Computed values

| Compound | Case | Method | Remark | Result |
|---|---|---|---|---|
| gas-phase dissociative ionization e⁻ + MgCl(NHMe) → Mg(NHMe) + Cl⁺ + 2 e⁻ | - | ωB97M-V//ωB97X-D3(BJ) | not checked against measurements | thermochemical threshold Eth(0 K) 17.91 eV |
| InGaZnO₄ (amorphous) | Ga atom (bonded to 4 O; 2.98 Å from the defect) at an O vacancy holding two H (charge +2; as one H on metal and a hydroxyl; the missing O was bonded to 2 Ga and 1 Zn; nearest metals Ga at 1.8 Å, Ga at 1.9 Å, Zn at 2.5 Å, Zn at 3.9 Å and Ga at 3.9 Å) | r2SCAN | such values missed their lab check; a learned potential made the glass | C_Q (e²qQ/h) of ⁷¹Ga -19.2 MHz; electric field gradient asymmetry parameter 0.66 |
| gas-phase reaction SiH2(NH3) → SiH2 + NH3 | - | r2SCAN-D4//PBE0-D3(BJ) | not checked against measurements | DH_298 (bond dissociation enthalpy) 122.3 kJ/mol |
| gaseous HfF4(NHMe2) | name: (dimethylamine)tetrafluorohafnium | ωB97M-V//ωB97X-D3(BJ) | not checked against measurements | vertical IP 11.35 eV; IP_ad (cation is a complex of weakly interacting fragments) 9.02 eV |
| dried amorphous SiO2, with strained, exposed Si and 1.4 free OH per nm² | Cl atom (bonded to Al, and to Si of the surface) of intact adsorbed AlMe2Cl, coverage 0.69 per nm² | r2SCAN on r2SCAN+rVV10 geometries | one small patch, and a learned potential made the glass; the surface is metastable, as it has a lower form; at best metastable, as a reacted form is lower | initial-state Bader charge of Cl (no core hole) -0.78 e; Bader atomic charge q(Cl) in the core-hole final state, hole charge counted -0.02 e; Bader electrons gained by the adsorbate upon core-hole creation (overestimates the charge transfer) 0.17 |
| hydroxylated monoclinic ZrO₂ (1̄11) surface with a bridging OH density of 4.5 nm⁻² | reaction Hf(MeCp)2Me(OMe) → Hf(MeCp)2(OMe)* + Me* (Hf(MeCp)2Me(OMe) = methoxo(methyl)bis(methylcyclopentadienyl)hafnium), 1.33 nm² supercell, gas pressure 10 Pa | transition-state theory on HSE06-D3(BJ)//r2SCAN+rVV10 | r2SCAN+rVV10 missed its lab check on sticking probabilities; includes a rearrangement of the surface; the product can fall back, so it assumes a further step that takes 1 s; with estimated vibrations | log10 of the net rate per site in s⁻¹ at 150 °C, ignoring competing reactions 0.0; log10 of the net rate per site in s⁻¹ at 250 °C, ignoring competing reactions -0.4; log10 of the net rate per site in s⁻¹ at 350 °C, ignoring competing reactions -3.0; log10 of the net rate per site in s⁻¹ at 450 °C, ignoring competing reactions -4.9 |
| surface reaction SiBrCl(a) → SiCl(a) + Br(a) on the Si termination of HfSi(210) (unit cell axes b < c < a) | - | harmonic transition-state theory on rev-vdW-DF2 | this method missed its lab check on barriers | decadic logarithm of the forward rate coefficient in s⁻¹ at 200 °C 11.7; decadic logarithm of the forward rate coefficient in s⁻¹ at 300 °C 11.9; decadic logarithm of the forward rate coefficient in s⁻¹ at 400 °C 12.0; common logarithm of the rate constant of the back reaction in s⁻¹ per site, at 300 °C and unit coverages 9.9 |
| theta-aluminum(III) oxide | fluorine–nitrogen complex (F_O–N_O), ground-state structure at each charge state q | r2SCAN | not checked against measurements | Ω_rel at q = 0 4.2 Å³; rate of change of formation energy with (001) in-plane biaxial tensile strain at charge 0 -94 meV/%; strain derivative of the defect formation energy under uniaxial tension along [100], charge state 0 -24 meV/% |